Calculated properties

[r2SCAN meta-GGA] Li2PtSn (F-43m, cubic): formation energy = -0.69 eV/atom
[r2SCAN meta-GGA] KYPt7 (R-3m): density = 14.90 g/cm³, energy above competing phases = 45 meV/atom, cohesive energy = 5.51 eV/atom, states at Fermi level = 0.47 per eV per atom
[HSE06 hybrid DFT] K3LaF6 (Ia-3, cubic): theoretical band gap = 8.10 eV
[r2SCAN meta-GGA] zirconium monosilicide (Pnma, orthorhombic): formation energy = -0.98 eV/atom; vs measured: ZrSi (phase not stated): formation enthalpy = -155 kJ/mol, or -0.802 eV/atom (298 K)
[r2SCAN meta-GGA] Ba6Mo5O20(AsO4) (P-1, triclinic), (0 0 1) face, on: anion: adsorption energy of H on an anion = -2.69 eV
[a learned potential] Au5Zn (C2/m, monoclinic), pair: Au Zn: cost of the cheapest exchange of two atoms by a learned potential, in cells that it relaxed and DFT didn't = -0.15 eV, height of the lowest other order in the smallest cells, or in any if it lies clearly below the crystal, by a learned potential, in cells that it relaxed and DFT didn't = -1 meV per atom
[r2SCAN+rVV10] Cs2PdI4(1 0 1) slab (P4/mmm, tetragonal): surface energy = 0.19 J/m2
[r2SCAN meta-GGA] Li6Nb2O7 (P-1, triclinic): density = 3.82 g/cm³, energy above competing phases = 67 meV/atom, cohesive energy = 5.24 eV/atom
[DFT (PBEsol)] CsTi4Ta6In4 (P4/mmm, tetragonal): density = 8.94 g/cm³, energy above competing phases = 107 meV/atom, states at Fermi level = 1.13 per eV per atom
[r2SCAN meta-GGA] SmAcO2I2 (Pmma): volume = 27.9 Å³/atom
[HSE06 hybrid DFT] HgBe7Te8 (P1, triclinic): theoretical band gap = 2.43 eV
[r2SCAN+rVV10] zirconium monotelluride(2 1 1) slab (I4_1md, tetragonal): surface energy = 1.34 J/m2
[r2SCAN+rVV10] Cd14GeTe16 (Pmm2, orthorhombic): bulk modulus = 37 GPa
[r2SCAN meta-GGA] Mn2Fe5AuN7 (R3m, rhombohedral): density = 7.65 g/cm³, cohesive energy = 4.55 eV/atom, states at Fermi level = 0.451 per eV per atom
[HSE06 hybrid DFT] ZrIrAl (P6_3/mcm, hexagonal): theoretical least direct gap = 0.13 eV, density = 10.36 g/cm³, energy above competing phases = 40 meV/atom
[r2SCAN+rVV10] RhBiSb(1 0 0) slab (P2_1/c, monoclinic): surface energy = 0.99 J/m2
[r2SCAN meta-GGA] Mn3InC (Pm-3m, cubic): theoretical band gap = 0.00 eV
[BEEF-vdW] Li9RhPt6Al20 (C2/m): formation energy = -0.61 eV/atom
[r2SCAN meta-GGA] γ-cesium lead trichloride: electronic permittivity by r2SCAN = 3.52
[HSE06+D3] IrMo17S36 (Cm, monoclinic) (remark: the magnetic order is undecided): net magnetic moment = 0.02 μB/atom
[r2SCAN meta-GGA] Co4Ni5Al (Cmmm, orthorhombic): shear modulus = 105 GPa, Young's modulus = 269 GPa
[HSE06 hybrid DFT] PbTiO4 (Pca21): theoretical band gap = 2.49 eV
[r2SCAN meta-GGA] Hf2Bi2N (P-3m1, trigonal): shear modulus = 24 GPa, Young's modulus = 61 GPa
[HSE06 hybrid DFT] Bi2O2Se (I4/mmm): theoretical least direct gap = 2.13 eV
[r2SCAN+rVV10] FeSb8(BF4)7F36 (Pm, monoclinic): bulk modulus = 17 GPa
[r2SCAN meta-GGA] Si2O3 (R-3c): formation energy = -2.59 eV/atom
[r2SCAN+U] ζ-V2O5 (C2/m), element: O: energy of a vacancy of O in a face = 1.91 eV
[r2SCAN meta-GGA] La2CuAlO6(1 2 1) slab (P2_1/c, monoclinic): surface energy = 1.30 J/m2
[r2SCAN meta-GGA] Sc2Sn3Bi (I41/amd), (105) surface: work function = 4.15 eV
[r2SCAN meta-GGA] HfTa2Hg(0 0 1) slab (P4/nmm, tetragonal): surface energy = 0.78 J/m2
[r2SCAN meta-GGA] LuNi3Cu2 (R3m, rhombohedral): formation energy = -0.25 eV/atom
[HSE06 hybrid DFT] B8SbAs7 (F-43m): theoretical band gap = 1.67 eV